Computed values

Crystal, Case, Theory, Remark, Proton diffusivity relative to that of the deuteron at 100 °C, Proton diffusivity relative to that of the deuteron at 200 °C, Proton diffusivity relative to that of the deuteron at 300 °C, Proton diffusivity relative to that of the deuteron at 400 °C
interstitial H in amorphous In2O3 (in cells of 150 atoms), 150-atom sample no. 4, r2SCAN + transition-state theory, a learned potential made the glass; not checked against measurements, 1.6, 1.7, 1.6, 1.6
H interstitial in an amorphous In-Si mixed oxide (In:Si = 5:1 by moles of metal), 155-atom sample no. 3, r2SCAN + transition-state theory, a learned potential made the glass; not checked against measurements, 2.8, 2.0, 1.8, 1.7
interstitial H in amorphous In-Ga-Zn oxide (In:Ga:Zn = 1:2:1), 171-atom sample no. 3, r2SCAN + transition-state theory, a learned potential made the glass; not checked against measurements, 2.5, 2.1, 1.8, 1.7